Calculated properties

uncovered Au(111) surface, reaction SiMe3(NMe2) → SiMe3* + NMe2* (dissociative adsorption), in-plane supercell area 1.16 nm² by r2SCAN+rVV10 (remark: a structure isn't fully relaxed) -> zero-point correction to the reaction energy (from the separated reactants to the product) -0.04 eV
orthorhombic HfO2 (Pbcn, nonpolar) doped with 12.5 cation% Sc and 6.25 anion% F, 0 GPa, Hf28Sc4O60F4 quasirandom supercell, single configuration by r2SCAN (remark: not checked against measurements) -> computed band gap (counting any defect levels) 5.3 eV
gas-phase dissociation ZrCp2⁻ → ZrCp + Cp⁻ by ωB97M-V//ωB97X-D3(BJ) (remark: not checked against measurements; a ground state's spin is unsure) -> dissociation energy at 0 K 3.41 eV
the gas-phase ion-pair formation e⁻ + APTES → CH3CH2OSi(O)(OCH2CH3)CH2CH2CH2NH2⁺ (rearranged) + C2H5⁻ + e⁻, parent molecule: (3-aminopropyl)triethoxysilane by r2SCAN-D4//ωB97X-D3(BJ) (remark: not checked against measurements) -> thermochemical threshold energy at 0 K 8.18 eV
surface step Al(C2H5)* + H* → Al* + C2H6* on the Al/Sc-terminated Al3Sc(111) surface by optB88-vdW//rev-vdW-DF2 (remark: this method puts whole depositions too far uphill) -> reaction energy (each species adsorbed separately) 0.13 eV
the gas-phase dissociative ionization e⁻ + SbHCl → SbCl + H⁺ + 2 e⁻ by CCSD(T)//ωB97X-D3(BJ) (remark: not checked against measurements) -> thermochemical threshold energy at 0 K 16.08 eV
gaseous AlH(iPr), name: hydrido(isopropyl)aluminium by ωB97M-V without VV10//ωB97X-D3(BJ) (remark: not checked against measurements) -> mean static electronic polarizability 12.1 Å³
[AsO2(OH)2]⁻ in aqueous solution, four-coordinate tetrahedral, total spin 0 by ωB97M-V/SMD//B3LYP-D4 with no outer waters -> intrinsic atomic orbital charge on As 2.11 e, mean intrinsic atomic orbital charge per hydroxide ligand -0.45 e, mean intrinsic atomic orbital charge per oxo ligand -1.1 e, intrinsic atomic orbital charge on the most positive H 0.419 e
clean Si(001)-2×1, band of the symmetric Ge-H stretch of GeH3 bonded to Ge (one mode per cell) at the reacting site after the step GeH4(g) → GeH3* + H* (at neighbouring atoms of two dimers in one row (bare Ge and bare Ge)), 2.4 nm² cell by r2SCAN+rVV10 (remark: not checked against measurements; this method's intensities are noisy on Si and Ge, and weak ones by twofold or more; the product may have lower forms) -> infrared intensity (per cell, field normal to the surface) 20 km/mol
pentatungsten trisilicide in I4/mcm, off-center N on the Si site, the 8h Si site by PBEsol (remark: not checked against measurements) -> formation energy relative to that of N's most stable site (extreme W-rich limit, where a native defect costs no energy) 0.30 eV, formation energy relative to that of N's most stable site (extreme Si-rich limit, where a native defect costs no energy) 1.73 eV, formation energy relative to that of N's most stable site (chemical potentials midway between their two extremes) 0.69 eV
amorphous InGaZnO4 quenched at 270 K/ps, Ga atom (bonded to 5 O; 3.80 Å from the defect) at an O vacancy holding one H (charge +1; as H on metal; the missing O was bonded to 1 In and 2 Zn; nearest metals Zn at 1.8 Å, In at 2.2 Å, Zn at 2.3 Å, In at 2.8 Å and Ga at 3.1 Å) by LAK on r2SCAN geometries (remark: such values missed their lab check; a learned potential made the glass; includes a lasting rearrangement of the glass) -> quadrupole coupling C_Q of ⁷¹Ga 13.7 MHz
the bcc Mo(110) / CsCl-type NiAl(110) junction, listed from the bottom up, matched at 15:9 surface cells, strained by up to 1.3%, each crystal's close-packed rows turned from the last one's by 23° by PBEsol + Landauer transport (remark: the same calculation in r2SCAN missed its lab check on sharp joins of pure metals; an idealized interface) -> specific resistance 1.32 fΩ m², mean electron reflection probability (incident from the lower Mo) 62.7 %, mean electron reflection probability (incident from the upper NiAl) 56.1 %, Landauer conductance per area 0.4494 ×10¹⁵ S/m²
180° domain wall on (010) in ferroelectric orthorhombic Pca2_1 Hf0.5Zr0.5O2 with N substituted for O at the wall, X_2^- mode changes sign across the DW, polar layers unshifted (locally Pbca), [001] layered cation ordering, q = -1, O_3c site at (0.25, 0.75, 0.25) in the nonpolar reference cell, 1 defect/53 Å² of DW, DW motion by O shifts across the cation plane by r2SCAN on r2SCAN+rVV10 geometries (remark: not checked against measurements; uncorrected for its images' field, which can attract the wall) -> barrier for the wall to step through the defect (easier direction) 0.780 eV, barrier for the wall to step through the defect (harder direction) 0.835 eV, highest overall climb for the wall to pass the defect (easier direction) 0.824 eV, highest overall climb for the wall to pass the defect (harder direction) 0.859 eV
the reaction MoBr4(g) + 2 CH3OH(g) → Mo(s) + 2 HCHO(g) + 4 HBr(g) by r2SCAN+rVV10//rev-vdW-DF2 (remark: this method missed its lab check, putting depositions too far uphill) -> electronic reaction energy 3.89 eV, reaction free energy with each gas at 1 bar (200 °C) 1.52 eV, reaction free energy with each gas at 1 bar (300 °C) 1.15 eV, reaction free energy with each gas at 1 bar (400 °C) 0.78 eV
the aqueous cleavage of the Si-O bond of Si(OH)3-OSi(OH)3 (a cluster model of SiO2) by HO2⁻ (keeping its O-O bond), 3 further explicit waters, etchant at 1 mol/L, associative path by ωB97M-V/C-PCM//B3LYP-D4 (remark: this method missed its lab check; the change with temperature is unreliable) -> log10 of the Eyring rate per bond in s⁻¹ (80 °C, 1 mol/L of etchant) 4.1
AlN in P63mc, wurtzite structure, under a constant hydrostatic pressure of 8 GPa, in tension along [0001], other stresses relaxed, stress and strain counted from the hydrostatic state by PBEsol -> true tensile stress (at 15% tensile strain) 47.9 GPa, true tensile stress (at 17.5% tensile strain) 51.1 GPa, true tensile stress (at 18.8% tensile strain) 51.3 GPa, true tensile stress (at 20% tensile strain) 51.1 GPa, true tensile stress (at 21.2% tensile strain) 49.5 GPa, true tensile stress (at 22.5% tensile strain) 47.4 GPa
an isolated pair of neutral K and Ba atoms, lowest electronic state found, classical scattering by the repulsive part of the potential, by centre-of-mass energy by scalar-relativistic r2SCAN (remark: not checked against measurements) -> momentum-transfer cross section (at 100 eV) 5.19 Å², momentum-transfer cross section (at 300 eV) 3.00 Å², momentum-transfer cross section (at 1000 eV) 1.46 Å², momentum-transfer cross section (at 3000 eV) 0.722 Å²
silanol-terminated SiO2 (α-cristobalite, (101) face) with 4.9 single ≡Si–OH sites per nm², Sn atom (bonded to 4 O, and to 2 O of the surface) of intact adsorbed Sn(OMe)4, surface coverage 0.61 nm⁻² by HSE06 ΔSCF on r2SCAN+rVV10 geometries (remark: not checked against measurements) -> core-level Sn 3d5/2 binding-energy shift (relative to Sn bonded to 4 O in gaseous Sn(OMe)4) -0.21 eV
bare monoclinic HfO2(-111), reaction SiMe3(NMe2) → SiMe3* + NMe2* (dissociative adsorption), 1.31 nm² cell by HSE06-D3(BJ)//r2SCAN+rVV10 (remark: r2SCAN+rVV10 missed its lab check on barriers) -> activation barrier (from the adsorbed state) 0.38 eV, transition-state energy (relative to the separated reactants) -1.11 eV, reverse barrier 0.53 eV, overall barrier (largest rise from any state to a later one) 0.38 eV
ZrO2:Si (antipolar Pbca, 6.25% of cation sites, adjacent cation planes ⊥ polar-phase b filled sequentially), fully relaxed Zr30Si2O64 supercell by r2SCAN+rVV10 -> volume per cation site 33.26 Å³
4H-SiC (P63mc) doped with bismuth to 1.3×10²¹ cm⁻³ (2.78% of the carbon sites), periodically repeated neutral dopants, h site coordinated by 4 Si, r2SCAN lattice constants of the pristine host, site symmetry 3m, no SOC by LAK on r2SCAN geometries (remark: not checked against measurements; another form is close in energy, and other methods may prefer it; its carriers are neither clearly free nor bound; the valence band edge is ill-defined) -> computed mean energy of the minority-spin Bi p level in the gap (above the valence band edge) 0.37 eV, computed bottom of the minority-spin Bi p level in the gap (above the valence band edge) -0.30 eV, computed top of the minority-spin Bi p level in the gap (above the valence band edge) 1.03 eV, filling of the minority-spin Bi p level in the gap 100 %, share on Bi of the minority-spin Bi p level in the gap 31 %
carbon in Fd-3m, Pt on a lattice site, defect density 1e20 cm-3, -1 charge state, 3 unpaired spins, 300 K, BTE-RTA, electron-phonon scattering not included by PBEsol (partly with r2SCAN force constants) + T-matrix and Boltzmann transport (remark: the same calculation in r2SCAN missed its lab check on dopants that give free carriers; leaves out scattering by the defect's spin or reorientation; from a small supercell, whose images affect the defect strongly) -> phonon frequency (below which 50% of the heat is carried) 13 THz, phonon mean free path (below which 50% of the heat is carried) 140 nm
Ir(CH2CHCH2)2(CH2CCH2)* on Ir(211) by r2SCAN+rVV10//rev-vdW-DF2 (remark: the same calculation in rev-vdW-DF2 missed its lab check) -> formation energy (against Ir(s), CH4(g) and H2(g)) 5.58 eV
non-crystalline Ga-Zn oxide of metal composition Ga:Zn = 2:1, O atom (bonded to 3 Zn; 2.01 Å from the defect) at interstitial H (charge +1; as a hydroxyl; nearest metals Ga at 2.4 Å, Ga at 2.5 Å, Zn at 2.8 Å, Zn at 2.9 Å and Zn at 3.3 Å) by r2SCAN (remark: such values missed their lab check; a learned potential made the glass; includes a lasting rearrangement of the glass; the sign means little, as η is near 1) -> quadrupole coupling C_Q of ¹⁷O 2.54 MHz, field-gradient asymmetry η 0.95
CuAu-ordered GaAlAs2 in P-4m2, Sn on Al's site, an ordered alloy by r2SCAN -> Bader charge of the Sn atom (defect charge +1) 0.87 e
bare Ru(0001) slab, tetrakis(tert-butoxo)hafnium adsorbed on a full inhibitor layer of acetylacetone (enol) (bound by Hacac → C5H7O2* + ½ H2; 2.5 per nm²), 1.57 nm² surface unit cell, gas-phase pressure of 10 Pa by transition-state theory on optB88-vdW//r2SCAN+rVV10 (remark: not checked against measurements; with estimated vibrations) -> log10 of the equilibrium fractional coverage by the intact molecule, ignoring reactions (250 °C) -3.6
Σ41 (540)[001] symmetric tilt grain boundary in CsCl-type IrAl by r2SCAN (remark: not checked against measurements; a lower structure may exist; may depend on the cell's size) -> work of separation 3.00 J/m²
4H-SiC (P63mc) with B on 2.78% of the Si sites (1.3×10²¹ cm⁻³), periodic array of neutral dopants, site beside 4 C (hexagonal), at the undoped r2SCAN lattice, site symmetry 3m, no spin-orbit coupling by LAK on r2SCAN geometries (remark: not checked against measurements; another form is close in energy, and other methods may prefer it) -> dopant scattering potential for holes (rms matrix element times cell volume, between states 0.79 Å⁻¹ apart and 0.27 eV from the band edge) 58 eV Å³
rhodium silicide in P213, N at an interstitial site by r2SCAN (remark: not checked against measurements) -> formation energy relative to that of N's most stable site (extreme Rh-rich limit, where a native defect costs no energy) 0.63 eV, formation energy relative to that of N's most stable site (extreme Si-rich limit, where a native defect costs no energy) 0.71 eV, formation energy relative to that of N's most stable site (chemical potentials midway between their two extremes) 0.00 eV
acetic acid-assisted cleavage of the Si-Si bond in the Si model cluster SiH(SiH3)2-SiH3 by HF in water, associative mechanism, 3 additional explicit waters, preformed etchant complex at 1 mol/L by r2SCAN-D4/SMD//B3LYP-D4 (remark: this method missed its lab check; the change with temperature is unreliable) -> log10 of the Eyring rate per bond in s⁻¹ (80 °C, 1 mol/L of preassociated etchant) -6.9
ordered Hf0.5Zr0.5O2 in Pc, C–H defect pair (C_{O}–H_{i}), polar orthorhombic phase, Hf and Zr in alternate (001) planes, charge 0, spin 1/2, on the O site with 2 Hf and 1 Zr at a mean 2.11 Å, about C1 symmetry, nucleus: O with 2 Hf at 2.04 to 2.19 Å and 1 Zr at 2.14 Å, 2.63 Å from the atom with the most spin by HSE06 (remark: this charge is never the stable one) -> principal ¹⁷O hyperfine value (smallest in size) -12.2 MHz, principal ¹⁷O hyperfine value (middle in size) -12.5 MHz, principal ¹⁷O hyperfine value (largest in size) -38.1 MHz, core-polarization part of the isotropic ¹⁷O hyperfine coupling 7.01 MHz
pair of neutral H and Br atoms in vacuum, lowest potential curve found, separated-atom asymptote set to zero by scalar-relativistic ωB97M-V (remark: not checked against measurements) -> interaction energy (1.2 Å apart) -3.071 eV